First-principles data

crystal, case, theory, remark, "molecular E_ads, negative for exothermic adsorption [eV]"
"Cu (111), bare", "bis(cyclopentadienyl)ruthenium adsorbed on a full inhibitor layer of butanethiol (bound by BuSH → C4H9S* + ½ H2; 6.1 per nm²), surface cell area 1.48 nm²", optB88-vdW//r²SCAN+rVV10, not checked against measurements, -0.52
"methylated a-SiO2 slab modeling SiOCH, bearing 2.8 Si-CH3 groups and 1.4 OH groups per nm²", "bis(acetylacetonato)dicarbonylruthenium adsorbed, surface cell area 1.45 nm²", HSE06-D3(BJ)//r²SCAN+rVV10, not checked against measurements; one patch of a glass that a learned potential made; the slab may have a lower form, -1.18
non-crystalline Si3N4 with 4.3 surface NH2 and 4.3 surface NH per square nanometer, "Mo(CO)6 adsorbed on a full inhibitor layer of hexafluoroacetylacetone (enol) (bound by Hhfac + NH2* → C5HO2F6* + NH3; 1.7 per nm²), surface cell area 1.16 nm²", optB88-vdW//r²SCAN+rVV10, not checked against measurements; one patch of a glass that a learned potential made; the slab has a lower form, -0.65
a-Al2O3 slab with 7.2 surface OH per nm², "Mo(CO)6 adsorbed on a full inhibitor layer of bis(dimethylamino)dimethylsilane (bound by SiMe2(NMe2)2 + H* → SiC4H12N* + C2H7N; 1.8 per nm²), surface cell area 1.11 nm²", HSE06-D3(BJ)//r²SCAN+rVV10, not checked against measurements; one patch of a glass that a learned potential made; the slab has a lower form, -0.59
pristine TiN(100), "Mo(C6H6)2 adsorbed on a full inhibitor layer of aniline (bound by aniline → C6H6N* + ½ H2; 4.5 per nm²), surface cell area 1.78 nm²", rev-vdW-DF2//r²SCAN+rVV10, not checked against measurements; a structure isn't fully relaxed, -0.54
"Ru (0001), bare", "(1-ethyl-1,4-cyclohexadiene)(ethylbenzene)ruthenium adsorbed on a full inhibitor layer of (dimethylamino)trimethylsilane (bound by SiMe3(NMe2) → SiC5H14N* + ½ H2; 1.9 per nm²), surface cell area 1.57 nm²", rev-vdW-DF2//r²SCAN+rVV10, not checked against measurements, -0.19
"Mo (110), bare", "tetrakis(dimethylamido)hafnium adsorbed on a full inhibitor layer of trimethoxy(propyl)silane (bound by Si(nPr)(OMe)3 → SiC5H13O2* + CH2O* + ½ H2; 2.0 per nm²), less one molecule per cell,, surface cell area 1.54 nm²", optB88-vdW//r²SCAN+rVV10, not checked against measurements, -0.89
"amorphous WO3, OH coverage 4.1 nm⁻² (native WOx model)", "tetrakis(tert-butoxo)hafnium adsorbed, surface cell area 1.46 nm²", rev-vdW-DF2//r²SCAN+rVV10, not checked against measurements; one patch of a glass that a learned potential made, -1.21
"W (110), bare", "bis(cyclopentadienyl)dimethylhafnium adsorbed on a full inhibitor layer of butanal (bound by butanal → C4H7O* + ½ H2; 4.0 per nm²), less one molecule per cell,, surface cell area 1.48 nm²", r²SCAN+rVV10, not checked against measurements, -0.94
a-HfO2 slab with 6.7 surface OH per nm², "(cyclopentadienyl)tris(dimethylamido)hafnium adsorbed on a full inhibitor layer of trimethoxy(propyl)silane (bound by Si(nPr)(OMe)3 + H* → SiC5H13O2* + CH4O; 2.5 per nm²), less one molecule per cell,, surface cell area 1.19 nm²", HSE06-D3(BJ)//r²SCAN+rVV10, not checked against measurements; one patch of a glass that a learned potential made, -1.13
"OH-covered Cu2O(100) (5.6 bridging OH per nm²), a model for native Cu oxide", "tricarbonyl(trimethylenemethane)ruthenium adsorbed on a full inhibitor layer of acetylacetone (enol) (bound by Hacac + OH* → C5H7O2* + H2O; 2.8 per nm²), less one molecule per cell,, surface cell area 1.43 nm²", HSE06-D3(BJ)//r²SCAN+rVV10, not checked against measurements, -0.71
"Co (0001), bare", "tetrakis(dimethylamido)hafnium adsorbed on a full inhibitor layer of acetylacetone (enol) (bound by Hacac → C5H7O2* + ½ H2; 2.7 per nm²), less one molecule per cell,, surface cell area 1.47 nm²", rev-vdW-DF2//r²SCAN+rVV10, not checked against measurements, -0.38
pristine C54-TiSi2(001), "MoO2Cl2 adsorbed on a full inhibitor layer of butanethiol (bound by BuSH → C4H9S* + H*; 5.1 per nm²), surface cell area 1.57 nm²", r²SCAN+rVV10, not checked against measurements; the slab has a lower form, -0.68